First-principles data

Calculations on a monoclinic V6C5(110) slab (C2/m) (12.5 Å film) with r2SCAN yield a theoretical E_g of 0.0 eV. Measurements on bulk V6C5 (phase not stated) find a band gap of 0 eV (metallic, no gap).
Calculations on TaW2S3Se3 (Cm) with rVV10 yield a formation energy from the elements of -0.8 eV atom⁻¹.
Calculations on Cs5CuBi2 (R-3m) with PET-OMat-S (machine-learned potential) yield an elastic stiffness constant C44 of 2.34 GPa, a ν_H of 0.332, a longitudinal wave velocity of the polycrystalline aggregate of 1.788 km/s, a speed of sound (shear waves, polycrystal) of 0.897 km/s and a θ_D from the mean sound velocity of 82.06 K.
With HISS, we obtain for a Pt4Pd5Ge4(101) slab (I4/m) (11.1 Å film) (remark: doubtful: it includes the strain energy of another functional's geometry) a γ_surf of 1.4 J/m2.
With HSE06, we obtain for a Rh-on-Zn substitution in ilmenite-type ZnGeO3 (R-3) (1 in 8) (remark: doubtful: it includes the strain energy of another functional's geometry) a ΔE_sub of 3.0 eV.
With PBEsol, we obtain for ScHfIrCo (F-43m) a θ_D from the mean sound velocity of 311.4 K.
With r2SCAN+rVV10, we obtain for a sheet of GeTe (R-3m) (2 layers) an avg. NN distance r_NN of 2.746 angstrom, a vertical distance between the top and bottom atoms of 12.96 angstrom and an average layer spacing d_avg of 8.170 angstrom.
Calculations on BaSr2PbO5 (P-42m) with rSCAN (remark: doubtful: it includes the strain energy of another functional's geometry) yield a Ba3PbO5–Sr3PbO5 mixing energy (P-43m endmembers as reference) of 4.842 meV atom⁻¹.
Calculations on the neutral Pt vacancy in LaPt (Cmcm) (24-atom cell, La-rich) with PET-MAD-S 1.6 (machine-learned potential) yield a formation enthalpy of -0.1 eV.
With mBEEF, we obtain for a sheet of Ge2O3 (R-3) (1 layer) a theoretical minimum direct band gap of 4.405 eV.
With LDA, we obtain for a Fe-on-Hf substitution (13-fold site) in Hf3Te2 (I4/mmm) (1 in 15) (remark: doubtful: it includes the strain energy of another functional's geometry) a ΔE_sub of 1.9 eV.
Calculations on a PdAu4Ag4(001) slab (I4/mmm) (6.0 Å film) with HSEsol (remark: doubtful: it includes the strain energy of another functional's geometry) yield a γ_surf of 1.2 J/m2.
With PBEsol, we obtain for the neutral U vacancy in UPd2Al3 (P6/mmm) (36-atom cell) (remark: not the ground state) an average nearest-neighbor outward relaxation at the defect site of -0.006 angstrom and a largest atomic shift in the host crystal of 0.083 angstrom.
With r2SCAN, we obtain for neutral antisite As on the Bi sublattice in Pd5BiAs (P4/mmm) (28-atom cell) an average nearest-neighbor outward relaxation at the defect site of -0.082 angstrom and a largest atomic shift in the host crystal of 0.233 angstrom.
Calculations on the (100) surface of Sr2MgIn2 (P4/mbm) (15.8 Å film) with r2SCAN yield a γ_surf of 0.7 J/m2.
Calculations on As substituting for Si (next to 3 Ge and 1 Si) in Ge3Si (C2) (1 in 6) with PET-OMat-S (machine-learned potential) yield a ΔE_sub of -0.1 eV.
Calculations on Ge4SeTe2S (Cm) with LDA (remark: doubtful: the gap is so narrow that the bands may be inverted) yield an effective mass of electrons of 0.27 m_e.
Calculations on Ni6AuAg3Sn2 (P3m1) with PET-OMat-S (machine-learned potential) yield an elastic stiffness constant C44 of 30.45 GPa, a frequency of the highest optical mode at Γ in the computed cell of 283.1 cm^-1, a ν_H of 0.353, a longitudinal wave velocity of the polycrystalline aggregate of 4.188 km/s, a speed of sound (shear waves, polycrystal) of 1.995 km/s and a θ_D from the mean sound velocity of 263.8 K.
With HISS, we obtain for the (100) surface of ZrAu2 (I4/mmm) (3.5 Å film) (remark: doubtful: it includes the strain energy of another functional's geometry) a γ_surf of 1.8 J/m2.
With HSE06, we obtain for an Au-on-Ag substitution in TiMo5IrAg (Pmm2) (1 in 4) a ΔE_sub of -1.1 eV.
Calculations on a BaSr2Mg2In2(11-20) slab (R-3m) (5.2 Å film) with HSE06 (remark: doubtful: it includes the strain energy of another functional's geometry) yield a γ_surf of 0.5 J/m2.
With r2SCAN, we obtain for Ag4TeSe5 (I4/m) a formation energy from the elements of -0.1 eV atom⁻¹.
With r2SCAN, we obtain for Na2AuCoO4 (Amm2) (remark: not the ground state; doubtful) an orientationally averaged effective hole mass (harmonic average) of 2.559 m_e.
Calculations on SrLa2RuO6 (R-3) with HISS yield a theoretical largest energy gap near the Fermi level of 3.241 eV, a theoretical energy of the lowest unoccupied state relative to the highest occupied state of 3.241 eV and a maximum atom-resolved spin moment of 1.457 μB.